Computed values

Compound & Space group & System & Theory & Remark & Result \\
\hline
Ru(0001)-(1×1)-H with H in all fcc hollows & - & O atom (bonded to C and Si; one of 3 alike) of intact adsorbed (3-aminopropyl)triethoxysilane, adsorbate coverage of 0.63 per nm² & r2SCAN+rVV10 & at best metastable, as a reacted form is lower & d(O–C) 1.43 Å; d(O–Si) 1.63 Å; perpendicular height above the outermost heavy atom of the adsorbate-free substrate 6.4 Å \\
α-cristobalite SiO2(101) with 4.9 single silanols per nm² & - & reaction O-W(NtBu)2(NMe2)* + OH → O-W(NtBu)2(OH)* + NMe2 (ligand's substitution by a radical; following O-H* + W(NtBu)2(NMe2)2 → O-W(NtBu)2(NMe2)* + HNMe2; the grafted W is bonded to one O of the surface), 1.63 nm² cell & HSE06-D3(BJ)//r2SCAN+rVV10 & not checked against measurements & energy change on going from the separated reactants to the separated products -0.93 eV; reaction energy from separated reactants to separated products, best site found -1.04 eV; E(adsorbed products) − E(separated reactants), before desorption -1.63 eV; energy of desorption of the gaseous product 0.71 eV \\
fluorinated monoclinic HfO₂(1̄11) at a coverage of 18.3 F nm⁻² & - & one impact of a neutral 25 eV Ar atom, incident at 75° from the normal, on a line that passes 0.66 Å from F 1.8 Å above the top and 1.29 Å from F 1.0 Å above the top, slab at 0 K & r2SCAN molecular dynamics & not checked against measurements; one trajectory, not a mean & number of original slab bonds still broken between the remaining atoms after relaxation 4; post-relaxation number of new bonds between the remaining slab atoms 1 \\
BH₃ on B-precovered Ir(111) (21.3 B/nm²) & - & simulation cell of 1.03 nm² in the surface plane & RPBE//rev-vdW-DF2 & the same calculation in rev-vdW-DF2 missed its lab check on clean surfaces; the surface itself rearranges; the layer rearranges into a higher form than its reference, and a lower one may exist; the search may have missed a lower arrangement of the layer & adsorption energy penalty vs. the clean surface (positive = weaker binding) 0.28 eV \\
hydroxylated α-Al₂O₃(0001) (15.3 bridging OH/nm²) & - & band of the C-C stretch of CH2 bonded to C and Si (mixed with the C-C stretch of CH3 bonded to C; rock of CH3 bonded to C; the lower in wavenumber of 2 such; one mode per cell) at the reacting site after the step O-H* + Si(nPr)Cl3 → O-Si(nPr)Cl2* + HCl, lateral cell size 1.4 nm² & r2SCAN+rVV10 & the product may have lower forms & ⟨d⟩ of the stretching bonds 1.533 Å; Cartesian force constant of the bonded pair projected onto the bond axis 16.8 eV/Å²; portion of the band attributable to the stated motion 30 % \\
Au at the Σ13 (431)[-111] symmetric tilt grain boundary in bcc Mo & - & substituting for Mo 2.3 Å from the boundary plane, one solute atom per 1.01 nm² & r²SCAN & this method missed its lab check & segregation energy from substitutional solution in bulk molybdenum (negative when the solute is bound) -0.57 eV \\
(0001)-oriented wurtzite-phase ZnO, surface-hydroxylated to 5.6 bridging OH groups/nm² & - & C atom (in C6H15InN; bonded to 2 H, N and C) of the adsorbed product of the step O-H* + InMe2(dmp) → O-InMe(dmp)* + CH4 (dmp = 3-dimethylaminopropyl), adsorbate coverage of 0.92 per nm² & HSE06 ΔSCF on r2SCAN+rVV10 geometries & not checked against measurements; the slab has an unscreened polarization field; the product may have lower forms & core-level C 1s binding-energy shift (relative to C bonded to 2 H, N and C in gaseous InMe2(dmp)) -2.01 eV \\
diamond cubic Si & Fd-3m & Ga on Si's site next to interstitial Cr, charge 0, spin 5/2, about C3v symmetry, nucleus: Si with 4 Si at 2.36 Å, 4.53 Å from the atom with the most spin, mean of 3 alike & DD-PBE0 on HSE06 geometries & the isotropic part lacks core polarization & isotropic part of the ²⁹Si hyperfine tensor -3.53 MHz; axial spin-dipolar term b of the ²⁹Si A-tensor (A∥ = a_iso + 2b) -0.18 MHz \\
gallium zinc oxide (amorphous, 1 Ga per 1 Zn) & - & Zn atom (neighbours O at 1.90, 1.90, 2.10 and 2.19 Å; nearest metal Zn at 3.05 Å; 4.84 Å from the defect) at an O vacancy holding one H (charge 0; as H on metal; the missing O was bonded to 1 Ga and 3 Zn; nearest metals Zn at 1.8 Å, Zn at 1.9 Å, Ga at 1.9 Å, Ga at 2.9 Å and Zn at 3.0 Å) & r²SCAN & a learned potential made the glass; it may ionize in a larger cell; this form is never the stable one in HSE06 & s-orbital spin population in the atom's PAW sphere 0.008 electrons; p contribution to the atom's net spin in its projector augmented-wave (PAW) sphere 0.002 electrons; d contribution to the atomic spin moment inside the PAW sphere 0.001 electrons \\
wurtzite GaN & P6₃mc & Zn at the Ga position paired with a Ga vacancy, total magnetic moment 0 μB for q = 0 and 1 μB for q = -1, metastable configuration at q = -1 & HSE06 & the same atoms are lower as another defect & E(0/−) - E_VBM 2.04 eV; E_CBM - E(0/−) 1.17 eV \\
bulk crystalline BaF₂ & Fm-3m & etch reaction BaF2(s) + 2 HCl(g) → BaCl2(g) + 2 HF(g) & RPBE//r2SCAN+rVV10 & only r2SCAN+rVV10 has a lab check's verdict & energy of the overall reaction per atom removed 2.44 eV \\